LAK predicts that CaTa2Pb2 [P4/nmm, tetragonal] (remark: doubtful: it includes the strain energy of another functional's geometry) has an enthalpy of formation of 0.8 eV atom⁻¹.
DFT (PBEsol) gives NaAlS2 [I4_1/amd, tetragonal] an enthalpy of formation of -1.1 eV atom⁻¹.
r2SCAN meta-GGA gives GeHfO4 [P-42_1m, tetragonal] an enthalpy of formation of -2.8 eV atom⁻¹.
r2SCAN meta-GGA predicts that Y2Sc3InP6 [Cm, monoclinic] (remark: doubtful: it includes the strain energy of another functional's geometry) has an enthalpy of formation of -1.4 eV atom⁻¹.
r2SCAN meta-GGA gives ordered Ge0.5Si0.5O2 [Fmmm, orthorhombic] an enthalpy of formation of -2.3 eV atom⁻¹.
PBE+D3(BJ) gives LuVAs2Cl2 [Pm, monoclinic] an enthalpy of formation of -0.9 eV atom⁻¹.
DFT (PBEsol) predicts that PbSn4S5 [I4/mmm, tetragonal] has an enthalpy of formation of -0.5 eV atom⁻¹.
r2SCAN meta-GGA gives GeGa2Sb2Se7 [P3m1] (remark: doubtful: it includes the strain energy of another functional's geometry) an enthalpy of formation of -0.3 eV atom⁻¹.
MACE-MPA-0 (machine-learned potential) predicts that PbSi4CGe4 [Imm2, orthorhombic] has an enthalpy of formation of 0.3 eV atom⁻¹.
r2SCAN meta-GGA predicts that Ti7V [P-6m2, hexagonal] (remark: doubtful: it includes the strain energy of another functional's geometry) has an enthalpy of formation of 0.1 eV atom⁻¹.
DFT-LDA gives BaIn4Ga3 [P4/mmm, tetragonal] an enthalpy of formation of -0.3 eV atom⁻¹.
DFT (PBE) gives In3Al2As4Sb [R3m, rhombohedral] an enthalpy of formation of -0.2 eV atom⁻¹.
DFT (PBEsol) gives BaPdO2 [P4/mmm, tetragonal] an enthalpy of formation of -1.6 eV atom⁻¹.
DFT-LDA gives AgInMo2O8 [I-4] (remark: doubtful: it includes the strain energy of another functional's geometry) an enthalpy of formation of -1.9 eV atom⁻¹.
PBEsol+D3(BJ) predicts that AlB2P3 [P-6m2] (remark: doubtful: it includes the strain energy of another functional's geometry) has an enthalpy of formation of 0.1 eV atom⁻¹.
PET-OMAD-S (machine-learned potential) predicts that Pd3Cd3P2 [Pm] has an enthalpy of formation of -0.3 eV atom⁻¹.
PBE+U gives Gd4ZrIn6Al9 [R-3m, rhombohedral] an enthalpy of formation of -0.3 eV atom⁻¹.
Experimentally, Na2SO4 (Fddd) has a formation enthalpy of -1384.5 kJ/mol (298 K). r2SCAN meta-GGA gives thenardite (Na2SO4) [Fddd, orthorhombic] (remark: doubtful: it includes the strain energy of another functional's geometry) an enthalpy of formation of -2.0 eV atom⁻¹.
DFT (PBE) gives Fe4GeSi3 [R3] an enthalpy of formation of -0.4 eV atom⁻¹.
DFT (PBE) gives spinel In2ZnO4 an enthalpy of formation of -1.5 eV atom⁻¹.
DFT (PBEsol) predicts that In2NSb [P3m1, trigonal] has an enthalpy of formation of 0.2 eV atom⁻¹.
r2SCAN meta-GGA gives Sr3Zr3In2C2 [P-4m2] an enthalpy of formation of -0.2 eV atom⁻¹.
DFT (PBEsol) gives Ge2Sc2SeTe4 [Cm, monoclinic] an enthalpy of formation of -0.7 eV atom⁻¹.
DFT-LDA gives NiSn4 [Ccce, orthorhombic] (remark: doubtful: it includes the strain energy of another functional's geometry) an enthalpy of formation of -0.1 eV atom⁻¹.